Task: estimate the r²SCAN+rVV10 result for orthorhombic C₁₀H₈Br₂CdN₂ (space group Pban).
Answer: electron mass within layers 3.9 m_e, electron density of states mass 5.7 m_e, effective density of conduction states at 300 K 3.4e+20 per cm³, distance to the next conduction band 0.00 eV, hole mass 1.3 m_e and hole mass within layers 0.84 m_e

Task: estimate the r²SCAN+rVV10 result for monoclinic CdO₆Te₂Tl₂ (space group C2/m).
Answer: electron mass within layers 0.47 m_e, electron density of states mass 0.71 m_e, effective density of conduction states at 300 K 1.5e+19 per cm³, distance to the next conduction band 1.17 eV, hole mass 1.4 m_e and hole mass within layers 2.7 m_e

Q: What does r²SCAN+rVV10 give for triclinic CH₆CaN₂O₁₀Re₂ (space group P-1)?
A: The electron mass within layers is 17 m_e, the electron density of states mass is 11 m_e, the effective density of conduction states at 300 K is 8.6e+20 per cm³, the distance to the next conduction band is 0.01 eV, the hole mass within layers is 41 m_e and the hole density of states mass is 19 m_e.

Q: What does r²SCAN+rVV10 give for monoclinic NaNb₂PS₁₀ (space group C2/c)?
A: The electron mass within layers is 8.5 m_e, the electron density of states mass is 9.4 m_e, the effective density of conduction states at 300 K is 7.3e+20 per cm³, the distance to the next conduction band is 0.00 eV, the hole mass is 7.2 m_e and the hole mass within layers is 5.4 m_e.

Task: estimate the r²SCAN+rVV10 result for monoclinic Br₂S₂U (space group C2/m).
Answer: electron mass within layers 19 m_e, electron density of states mass 11 m_e, effective density of conduction states at 300 K 9.5e+20 per cm³, distance to the next conduction band of its spin 0.00 eV, hole density of states mass 24 m_e and effective density of valence states at 300 K 3e+21 per cm³

Task: estimate the r²SCAN+rVV10 result for monoclinic Se₆Sn₂Te (space group C2/m).
Answer: electron mass within layers 0.32 m_e, electron density of states mass 0.72 m_e, effective density of conduction states at 300 K 1.5e+19 per cm³, distance to the next conduction band 0.26 eV, hole mass 0.55 m_e and hole mass within layers 0.44 m_e

Task: estimate the r²SCAN+rVV10 result for Zn4(P2Se6)3 (space group C2/m).
Answer: electron mass within layers 1.4 m_e, electron density of states mass 1.8 m_e, effective density of conduction states at 300 K 6.2e+19 per cm³, distance to the next conduction band 0.20 eV, hole mass 1.2 m_e and hole mass within layers 0.92 m_e

Task: estimate the r²SCAN+rVV10 result for LaUSe4 (space group C2/m).
Answer: electron mass within layers 6.0 m_e, electron density of states mass 9.9 m_e, effective density of conduction states at 300 K 7.8e+20 per cm³, distance to the next conduction band of its spin 0.00 eV, hole mass 5.1 m_e and hole mass within layers 5.2 m_e